Calculated properties

Formula & Symmetry & Case & Functional & Result \\
\hline
InGa3AlP2As3 & Cm & - & LDA & hole effective mass m$_{h}$* harmonically averaged over directions 0.142 mₑ \\
BaSrZrTiO6 & F-43m & - & r²SCAN & E$_{form}$ -3.5 eV per atom \\
Ni-Ag-Al compound NiAgAl$_{2}$ & R3m & - & GGA-PBE & theoretical band gap E$_{g}$ 0.0 eV \\
Ge$_{3}$Si$_{3}$N$_{8}$ & C2 & substitutional Bi on the Si site (site 2 of 2), 1 in 6 & r²SCAN & total magnetic moment per cell 0.999 μ_B; maximum local spin moment 0.195 μ_B \\
scandium zirconium gallium germanide (ScZrGa$_{2}$Ge$_{2}$) & Amm2 & (010) slab, 9.7 Å film & r²SCAN & surface energy per unit area 1.3 J/m^2 \\
sodium hafnium oxide (Na$_{8}$HfO$_{6}$) & R-3 & - & SevenNet-0 (machine-learned potential) & cell volume per atom 13 Å³/atom \\
AuCuSn2 & Imm2 & (010) surface, 15.7 Å film & LDA & E$_{vac}$ − E$_{F}$ 4.7 eV \\
Cu-Bi compound CuBi$_{2}$ & I4/mcm & substitutional Pt on the Cu site, 1 in 8 & GGA-PBE & N(E) within ~0.4 eV of E$_{F}$ 0.492 states/eV per atom \\